DFT results

| formula | system | functional | remark | result |
|---|---|---|---|---|
| gas-phase EI fragmentation GeOI2 + e⁻ → [GeI2]⁺ + O + 2e⁻ | - | ωB97M-V//ωB97X-D3(BJ) | not checked against measurements | thermochemical threshold at 0 K 12.38 eV |
| an O vacancy near the interface of amorphous HfO2 on amorphous InGa3Zn2O8 | 2.6 Å into the amorphous InGa3Zn2O8 from interface 2, total charge 0, reaction: the O vacancy + H2 → 2 H on its cations | HISS + transition-state theory with a kT/h prefactor | one path at one site in one model; the H2 is bound to the site; not checked against measurements | log10 of the forward rate constant (s⁻¹) from the ZPE-corrected barrier at 125 °C 8.6; log10 of the forward rate constant (s⁻¹) from the ZPE-corrected barrier at 400 °C 10.6; log10(k_rev/s⁻¹) with zero-point energy correction at 125 °C -3.3; log10(k_rev/s⁻¹) with zero-point energy correction at 400 °C 3.5 |
| a-InGaO (In:Ga = 1:5) | O atom (bonded to 3 Ga; 3.55 Å from the defect) at interstitial H (charge -1; as a hydroxyl; nearest metals Ga at 2.5 Å, Ga at 2.5 Å, Ga at 2.7 Å, Ga at 3.0 Å and Ga at 3.1 Å) | LAK on r²SCAN geometries | such values missed their lab check; a learned potential made the glass; metals trap two of the electrons, and in HSE06 such forms are almost never as stable as charge +1; includes a lasting rearrangement of the glass | ¹⁷O quadrupole coupling constant (C_Q) 6.26 MHz |
| (110) surface of niobium carrying 0.8 Cl per nm² on the terrace | etch step *NbCl3 + *Cl → NbCl4(g) (the Nb is an adatom, and takes Cl from the terrace), cell area 1.23 nm² | rev-vdW-DF2//r²SCAN+rVV10 | not checked against measurements; a higher saddle may lie on the way | barrier height 0.39 eV; Ea,rev (from the adsorbed products) 0.05 eV |
| disordered RuO2 adlayer on Ru(0001) with surface OH coverage of 3.8 per nm² (model of native RuOx on Ru) | reaction [C4H12NSi]* + Ru(tmm)(CO)3 → [C4H12NSi]Ru(tmm)(CO)2* + CO (Ru(tmm)(CO)3 = tricarbonyl(trimethylenemethane)ruthenium) at a full inhibitor layer of bis(dimethylamino)dimethylsilane (bound by SiMe2(NMe2)2 + H* → SiC4H12N* + C2H7N; 1.9 per nm²), supercell area of 1.57 nm² | rev-vdW-DF2//r²SCAN+rVV10 | not checked against measurements; its electronic state is in doubt; one patch of a glass that a learned potential made | adsorbed-product state energy with respect to the isolated reactants 0.88 eV; overall reaction energy, separated reactants to separated products 0.90 eV |
| Si on Ti's site in amorphous Ti35Al15N50 | mean over sites | PBEsol on r²SCAN geometries | not checked against measurements; a learned potential made the glass | energy of substitution with Si and Ti chemical potentials taken from the bulk elements 2.25 eV |
| cleavage of the Si–Si bond in the Si cluster model SiH2(SiH3)-SiH3 by HF in water | adduct-free direct pathway, 1 M etchant, 3 added explicit waters | r²SCAN-D4/SMD//B3LYP-D4 | this method missed its lab check | reactant-complex free energy at 25 °C, referenced to the free reactants 28.3 kJ mol⁻¹; relative free energy of the TS (Si-F formation, Si-Si cleavage and 3 H transfers, separated reactants = 0, 25 °C) 103.5 kJ mol⁻¹; Gibbs free energy change from the separated reactants to the product complex at 25 °C -33.4 kJ mol⁻¹ |
| Lu-doped layered hexagonal AlN (16.7% of cation sites, layers held flat) | wz (0001) in-plane lattice, ε∥ = +2%, 1 SQS, Al40Lu8N48 | r²SCAN | not checked against measurements | a-axis lattice constant 3.276 Å; unit-cell parameter c 4.472 Å |